Calculated properties

compound & symmetry & functional & calculated energy band gap [eV] \\
\hline
GaInCu2Se2Te2 & C2, monoclinic & TASK & 0.74 \\